{"compound": "Ta2Nb2Mn3Fe", "space_group": "Pmm2", "system": "2 + 2 superlattice", "method": "PBEsol", "density of states within about 0.4 eV of the Fermi level [states/eV per atom]": 0.643, "spin polarisation near the Fermi level [%]": 27.08, "largest spin moment on one atom [μB]": 0.838}
{"compound": "Nb6TeS", "space_group": "Pm-3", "system": "1 + 1 superlattice", "method": "LDA", "density of states within about 0.4 eV of the Fermi level [states/eV per atom]": 0.553}
{"compound": "SrNiCu2", "space_group": "R3m", "method": "PBEsol", "density of states within about 0.4 eV of the Fermi level [states/eV per atom]": 0.525}
{"compound": "NbVSe₄", "space_group": "R3m", "system": "1/1 SL", "method": "rev-vdW-DF2", "density of states within about 0.4 eV of the Fermi level [states/eV per atom]": 0.541, "spin polarisation near the Fermi level [%]": -15.70, "largest spin moment on one atom [μB]": 0.709}
{"compound": "LaYIr₂AlGa₂", "space_group": "Cm", "system": "1/1 SL", "method": "PBEsol", "density of states within about 0.4 eV of the Fermi level [states/eV per atom]": 0.524, "highest zone-centre vibration of the computed cell [cm⁻¹]": 316.8}
{"compound": "Nb₂Pd", "space_group": "I4/mcm", "method": "TM", "density of states within about 0.4 eV of the Fermi level [states/eV per atom]": 1.033}
{"compound": "Mg₄Ag₆InHg", "space_group": "P2₁/m", "system": "2/2 SL", "method": "r2SCAN", "density of states within about 0.4 eV of the Fermi level [states/eV per atom]": 0.236}
{"compound": "A15 Nb₃Te", "method": "LDA (VWN)", "density of states within about 0.4 eV of the Fermi level [states/eV per atom]": 0.540}
{"compound": "TbYCuInC", "space_group": "Pmmm", "system": "1 + 1 superlattice", "method": "MVS", "density of states within about 0.4 eV of the Fermi level [states/eV per atom]": 0.855, "spin polarisation near the Fermi level [%]": -27.61, "largest spin moment on one atom [μB]": 6.015}
{"compound": "Cu3Au-type Pt₃Sn", "method": "LAK", "density of states within about 0.4 eV of the Fermi level [states/eV per atom]": 0.328}
{"compound": "Cu₅Au₅Sn₂", "space_group": "P2₁", "system": "2/2 SL", "method": "PBEsol", "density of states within about 0.4 eV of the Fermi level [states/eV per atom]": 0.287}
{"compound": "ordered Ti₃Sn₀.₅Ge₀.₅N", "space_group": "Amm2", "system": "1/1 SL", "method": "HSE06", "density of states within about 0.4 eV of the Fermi level [states/eV per atom]": 0.425}
{"compound": "TiFe₂Ga", "space_group": "P4/mmm", "method": "LDA", "density of states within about 0.4 eV of the Fermi level [states/eV per atom]": 1.085, "largest spin moment on one atom [μB]": 0.371}
{"compound": "NbTaGa", "space_group": "P6₃/mmc", "method": "TASK", "density of states within about 0.4 eV of the Fermi level [states/eV per atom]": 0.633}
{"compound": "Ba₂PtCuBiSb", "space_group": "P3m1", "system": "2/2 SL", "method": "BLYP", "remark": "doubtful: the k-mesh, or the interpolation on it, may be too coarse", "density of states within about 0.4 eV of the Fermi level [states/eV per atom]": 0.492}
{"compound": "In₂Al₂N₃P", "space_group": "R3m", "method": "r2SCAN", "density of states within about 0.4 eV of the Fermi level [states/eV per atom]": 0.151}
{"compound": "MoCoIr₂", "space_group": "P4/mmm", "method": "optPBE-vdW", "density of states within about 0.4 eV of the Fermi level [states/eV per atom]": 1.053}
{"compound": "InAu₂Bi", "space_group": "Amm2", "method": "LDA", "density of states within about 0.4 eV of the Fermi level [states/eV per atom]": 0.394}
{"compound": "MgAuB4", "space_group": "P6/mmm", "system": "2 + 2 superlattice", "method": "HSE06", "density of states within about 0.4 eV of the Fermi level [states/eV per atom]": 0.204}
{"compound": "Pt₂Ni", "space_group": "I4/mmm", "method": "TASK", "density of states within about 0.4 eV of the Fermi level [states/eV per atom]": 1.005, "spin polarisation near the Fermi level [%]": -58.59, "largest spin moment on one atom [μB]": 1.037}
{"compound": "Zr2PtCo3Si2Ge2", "space_group": "Pm", "system": "2 + 2 superlattice", "method": "HSE06", "density of states within about 0.4 eV of the Fermi level [states/eV per atom]": 0.308}
{"compound": "Au4Ni", "space_group": "I4/mmm", "method": "LDA", "remark": "doubtful: the average over energy may be far from the value at the Fermi level itself, and can even change the other way", "density of states within about 0.4 eV of the Fermi level [states/eV per atom]": 0.709}
{"compound": "PtNiGe", "space_group": "P4/nmm", "method": "r2SCAN", "density of states within about 0.4 eV of the Fermi level [states/eV per atom]": 0.214}
{"compound": "ordered Mg₀.₅Cd₀.₅Te", "space_group": "P6̄m2", "system": "2/2 SL", "method": "SG4", "density of states within about 0.4 eV of the Fermi level [states/eV per atom]": 0.175}